HSE06 on r²SCAN+rVV10 geometries predicts that polar Pca2₁ HfO₂ containing In on 6.25% of cation sites together with compensating O-site vacancies on 1.56% of O sites ((111) layer biaxially strained by -2%, one Hf₃₀In₂O₆₃ quasirandom cell, no configurational averaging) (remark: not checked against measurements) has a computed band gap Eg (counting any defect levels) of 5.09 eV. r²SCAN+rVV10 gives the reaction O-H* + PH3 → O-PH2* + H2 on amorphous SiO₂ with a methylated surface, used as a model of SiOCH, having 2.8 Si-CH₃ and 1.4 OH per square nanometer (in-plane cell area 1.45 nm²) (remark: one patch of a glass that a learned potential made; the slab may have a lower form) a H-H separation at the saddle point (bond formed in the reaction) of 1.12 Å, a dTS(P–O) of the bond formed in the reaction of 1.97 Å, an O–H separation at the saddle point for the bond that breaks of 1.13 Å, a P–H separation at the saddle point for the bond that breaks of 1.75 Å, a lower bound on the imaginary frequency along the reaction coordinate at the transition state of 1343 cm⁻¹ and a zero-point vibrational energy (ZPVE) correction to the transition-state energy vs separated reactants of -0.07 eV. a mean-field microkinetic model on optB88-vdW//rev-vdW-DF2 (worse than guessing on published processes) gives ABC-type thermal ALD of TiAl (A = Ti(CH₃)Cl₃, B = Al(CH₃)₃, C = H₂) on the Al-terminated γ-TiAl(110) surface (doses: 10 Pa for 2 s then 100 Pa for 10 s then 100 Pa for 10 s, with 5 s purges) (remark: this model missed its lab check; growth from the precursor alone may be false; the model has no sink for the precursor's carbon, so any that stays limits growth; saturation is unsure, as dense layers rebuild the surface; no growth of TiAl, with solid TiC favoured; that may be false, as this functional puts deposition too far uphill; not yet steady) a net growth per cycle (GPC) of Al at 100 °C of 0.00 atoms/nm² and a net growth per cycle (GPC) of Ti at 100 °C of 0.012 atoms/nm². harmonic transition-state theory on optB88-vdW//rev-vdW-DF2 predicts that WOCl₄* + H* → WOCl₃* + HCl* on W(110) (remark: the same calculation in rev-vdW-DF2 missed its lab check on barriers; the barrier may be far too high, as the path may not begin at the reactant's lowest pose; only an estimate, as no saddle converged) has a lg(kf/s⁻¹) at 200 °C, site-normalised, unit coverages of -7.1, a lg(kf/s⁻¹) at 300 °C, site-normalised, unit coverages of -3.2, a lg(kf/s⁻¹) at 400 °C, site-normalised, unit coverages of -0.4 and a log10 of the reverse rate coefficient in s⁻¹ per surface site at 300 °C, for unit coverages of the reacting species of 5.0. a collision-limit estimate on CCSD(T)//PBE0-D3(BJ) gives the gas-phase reaction Mg(acac)2(OMe2) → Mg(acac)2 + Me2O (acac: acetylacetonato) (remark: not checked against measurements) an upper limit of log10 k∞ (k∞ in s⁻¹) at 200 °C of 12.3. r²SCAN+rVV10 predicts that a polar o-phase (Pca21) Hf₀.₅Zr₀.₅O₂ (111) film with 5 layers of metal ions and vacuum on both sides (polarization along the c axis, alternating Hf/Zr layers, coverage of 2 H₂O per 45 Å² on each surface) (remark: not checked against measurements) has an average bond length of 3-fold coordinated O at the negative polar surface of 2.12 Å, an average net Bader charge of O with 3 cation neighbors at the P− surface of -1.32 e, an average bond length of 4-fold coordinated O at the negative polar surface of 2.18 Å, an average net Bader charge of O with 4 cation neighbors at the P− surface of -1.35 e, an average cation–OH bond length for 1-fold coordinated OH on the negative polar surface of 2.03 Å and a mean Bader charge of OH ligands bound to 1 cation on the face at the negative end of the polarization of -0.65 e. transition-state theory on ωB97M-V//r²SCAN+rVV10 gives the reaction O-H* + MoOF4 → O-MoOF3* + HF on a-Ta₂O₅ with an OH site density of 4.7 sites/nm² (surface cell area 1.27 nm², p = 10 Pa) (remark: r2SCAN+rVV10 missed its lab check on sticking probabilities; a lower path may exist; a proton moves first, over the path's highest saddle; includes a surface proton's move; one patch of a glass that a learned potential made; the slab has a lower form; with estimated vibrations) a common logarithm of the net per-site reaction rate in s⁻¹ at 150 °C, competition from other reactions ignored of 4.3, a common logarithm of the net per-site reaction rate in s⁻¹ at 250 °C, competition from other reactions ignored of 4.2, a common logarithm of the net per-site reaction rate in s⁻¹ at 350 °C, competition from other reactions ignored of 4.2 and a common logarithm of the net per-site reaction rate in s⁻¹ at 450 °C, competition from other reactions ignored of 4.2. HSE06 (partly with r²SCAN force constants) + T-matrix and Boltzmann transport gives a fluorine interstitial (Fᵢ) in MgO (defects of charge -1, ignoring scattering from mobile carriers) (remark: the same calculation in r2SCAN missed its lab check on dopants that give free carriers; the defect's scattering is probably a little low; may not be converged in the phonon mesh) a lattice thermal conductivity (LTC) with 1 × 10^17 defects/cm^3 at T = 300 K of 54.8 W/mK, a lattice thermal conductivity at 300 K for a defect concentration of 1 × 10¹⁸ cm⁻³ of 54.2 W/mK, a κL at 300 K with 1 × 10¹⁹ defects/cm³ of 50.3 W/mK, a lattice thermal conductivity κL (300 K, 1e20 defects/cm³) of 35.8 W/mK and a lattice thermal conductivity (LTC) with 1 × 10^21 defects/cm^3 at T = 300 K of 15.4 W/mK. a mean-field microkinetic model on RPBE//rev-vdW-DF2 (worse than guessing on published processes) predicts that thermal atomic layer deposition of RhAl on the Al/Rh-terminated RhAl(110) surface with Rh(acac)(CO)₂ followed by Al(CH₃)₂Cl and then H₂ (doses: 10 Pa for 2 s then 100 Pa for 10 s then 100 Pa for 10 s, with 5 s purges, acac: acetylacetonate) (remark: this model missed its lab check; the model has no sink for the precursor's carbon, so any that stays limits growth; saturation is unsure, as dense layers rebuild the surface; no growth of RhAl, with solid Al2O3 favoured; that may be false, as this functional puts deposition too far uphill; not yet steady) has a net growth per cycle (GPC) of Al at 100 °C of 0.00 atoms/nm², a net growth per cycle (GPC) of Rh at 100 °C of 0.011 atoms/nm², a net growth per cycle (GPC) of Al at 200 °C of 0.013 atoms/nm², a net growth per cycle (GPC) of Rh at 200 °C of 0.0093 atoms/nm², a net growth per cycle (GPC) of Al at 300 °C of 0.094 atoms/nm² and a net growth per cycle (GPC) of Rh at 300 °C of 0.073 atoms/nm². r²SCAN gives the 24 In atoms in amorphous InGaZnO4 (defect-free, quenched sample 7) (remark: such values missed their lab check, which had only other elements; a learned potential made the glass) a mean absolute ¹¹⁵In quadrupolar coupling constant C_Q over all sites of 202 MHz, a mean absolute ¹¹⁵In quadrupolar coupling constant C_Q over the 12 sites coordinated by 5 O atoms of 183 MHz and a mean absolute ¹¹⁵In quadrupolar coupling constant C_Q over the 10 sites coordinated by 6 O atoms of 221 MHz. PBE0-D3(BJ) gives gaseous Cu(OAc) an electric dipole moment of 2.08 D, an ε_HOMO of -6.29 eV, a computed HOMO/LUMO gap, ΔEH-L of 3.88 eV, a ZPE of 132.9 kJ/mol, a S°_298 of 332 J/(mol K) and an ω of the strongest IR band (harmonic) of 1580 cm⁻¹. HSE06 predicts that polar orthorhombic HfO₂ containing Zr on 75% of the cation sites in a planar arrangement, adjacent cation planes normal to the b axis being filled in turn (stress-free Zr₂₄Hf₈O₆₄ cell, monodomain, 1 = long axis, 3 = polarization direction with fluorite as the nonpolar reference) (remark: not checked against measurements) has an e33 of -1.38 C m⁻², an e31 of -1.97 C m⁻², an e32 of -1.69 C m⁻², an e15 of -0.32 C m⁻² and an e24 of 0.61 C m⁻².